DFT results

r2SCAN meta-GGA predicts that tetragonal W₄TaSb₄ (space group #87) has a bulk modulus of 134 GPa.
r2SCAN meta-GGA predicts that hexagonal Pt₃Ir₂Gd (space group #191) has a bulk modulus of 223 GPa.
r2SCAN meta-GGA gives orthorhombic Be₂Ti₅B₄ (space group #71) a bulk modulus of 171 GPa.
r2SCAN meta-GGA predicts that tetragonal WTa₂ (space group #139) has a bulk modulus of 234 GPa.
r2SCAN meta-GGA predicts that orthorhombic Pd₂Mg (space group #71) has a bulk modulus of 127 GPa.
r2SCAN meta-GGA gives hexagonal Ga₃CoGd₂ (space group #191) a bulk modulus of 82 GPa.
r2SCAN+rVV10 gives hexagonal Na₂O₂ (space group #189) a bulk modulus of 60 GPa.
r2SCAN meta-GGA gives CsCl-type RhGd a bulk modulus of 109 GPa.
r2SCAN meta-GGA gives tetragonal OsCoLaB₂ (space group #119) a bulk modulus of 135 GPa.
DFT (PBE) gives ZrCoGa (space group P-62m) a bulk modulus of 147 GPa.
r2SCAN+rVV10 gives trigonal SnTiAl₂O₆ (space group #147) a bulk modulus of 70 GPa.
r2SCAN meta-GGA predicts that wolframite-type ScNbO4 (space group P2/c) has a bulk modulus of 180 GPa.
r2SCAN+rVV10 gives orthorhombic HgBaSe₂ (space group #58) a bulk modulus of 25 GPa.
r2SCAN+rVV10 predicts that hexagonal Sn₃PdRb (space group #194) has a bulk modulus of 50 GPa.
r2SCAN meta-GGA predicts that tetragonal Ba₃SiO₅ (space group #140) has a bulk modulus of 83 GPa.
DFT (PBE) predicts that V3B4P (space group P-6m2) has a bulk modulus of 254 GPa.
r2SCAN+rVV10 gives tetragonal ordered Na₀.₅Li₀.₅BO₂ (space group #82) a bulk modulus of 163 GPa.
r2SCAN meta-GGA gives tetragonal CrVSi₄ (space group #123) a bulk modulus of 200 GPa.
DFT (PBE) gives orthorhombic GaCuSc (space group #62) a bulk modulus of 95 GPa.
r2SCAN+rVV10 predicts that rhombohedral HgAgCl₃ (space group #161) has a bulk modulus of 47 GPa.
r2SCAN meta-GGA predicts that beta-FeTiH (space group #51) has a bulk modulus of 135 GPa.
DFT (PBE) predicts that rhombohedral ScCePSe (space group #160) has a bulk modulus of 75 GPa.
DFT (PBE) predicts that infinite-layer FeSrO₂ (space group #123) has a bulk modulus of 103 GPa.
r2SCAN meta-GGA gives tetragonal Al₂MnRe (space group #99) a bulk modulus of 153 GPa.